At the r2SCAN meta-GGA level, an O vacancy with added F near the Al2O3/GaN(0001) interface (1.1 Å deep in a-Al2O3 on Ga-face GaN (0001), interface 1) (remark: one site in one model; includes a wider rearrangement of the stack; a lower structure may be missing; not checked against measurements) shows a binding energy of F relative to an interstitial F 5.2 Å into the amorphous Al2O3, EF at the valence-band maximum of GaN (positive = bound) of 1.77 eV and an EB for F relative to F_i 5.2 Å into a-Al2O3 (EF at GaN midgap, EB > 0 bound) of 1.77 eV.